First-principles data

crystal & symmetry & method & result \\
\hline
GeTe2F12 & Pnnm & r2SCAN & average electron effective mass 1.10 mₑ \\
As2 Ba5 O2 & Fmmm, #69 & r2SCAN+rVV10 & energy above the convex hull 31 meV atom⁻¹; energy of cohesion 4.55 eV atom⁻¹; crystal density 5.02 g cm⁻³ \\
ordered Hf₀.₅Zr₄.₅Al & P4/mmm, #123 & r2SCAN & electron occupation of the 5d subshell per hafnium atom 2.9; barycentre of the filled part of the Hf 5d band referenced to the Fermi energy -1.47 eV; electron occupation of the 4d subshell per zirconium atom 3.1; barycentre of the filled part of the Zr 4d band referenced to the Fermi energy -1.49 eV; electron occupation of the 3p subshell per aluminum atom 2.4; barycentre of the filled part of the Al 3p band referenced to the Fermi energy -2.24 eV \\
CoIr2 & C2/m & r2SCAN & C11 518 GPa; C12 189 GPa; C13 227 GPa; C22 565 GPa; C23 190 GPa; C33 464 GPa \\
C₃₀H₄₀S₂ & P1̄, #2 & r2SCAN+rVV10 shifted to the HSE06 gap & principal refractive index at 589 nm (axis inclined 50° to c) 1.61; principal refractive index at 589 nm (axis inclined 41° to c) 1.92; index of refraction at 20° to the b-axis for a wavelength of 589 nm 2.09 \\
Cu1 Mo3 N1 Pt1 & P2₁3, #198 & r2SCAN & ε′(633 nm) 0.72; imaginary permittivity ε″ at 633 nm 43 \\
Ga2 La1 Zn2 & P4/nmm, #129 & r2SCAN & reflectivity (450 nm) 55 %; reflectivity (550 nm) 57 %; reflectivity (633 nm) 56 %; reflectivity (650 nm) 56 % \\
Fr2TaPo3O12 & R-3m & r2SCAN & ε′(633 nm) 3.9; imaginary permittivity ε″ at 633 nm 2.8 \\
Br1 Eu2 H3 & P3̄m1, #164 & r2SCAN & average electron effective mass 0.59 mₑ \\
Au1 C2 Ni1 V4 & P6̄m2, #187 & r2SCAN & local magnetic moment on Ni 0.23 μ_B \\
C₃₈H₃₆ & P1̄, #2 & r2SCAN+rVV10 & enthalpy of formation 0.0 eV atom⁻¹ \\
Ag2 Ba1 In4 Pt1 & R3̄m, #166 & r2SCAN & DOS at the Fermi level (SOC included) 0.38 per eV per atom \\
At1 K1 O6 Sr2 & R3̄, #148 & r2SCAN & size of the O NMR quadrupolar coupling C_Q 8.48 MHz; position of the highest-frequency peak in the oxygen NQR spectrum 2.54 MHz \\
Na2 Ni1 Rh2 Se6 & C2/m, #12 & r2SCAN & average volume per atom 22 Å^3/atom \\
ordered Ga₀.₅Al₀.₅Te & P6̄m2, #187 & r2SCAN+rVV10 & average electron effective mass 0.41 mₑ \\
Cl3 Cs1 K1 Na1 & P2₁/m, #11 & r2SCAN+rVV10 & m_e* at 7° from a 0.46 mₑ; conduction-band effective mass normal to that direction 0.44 mₑ \\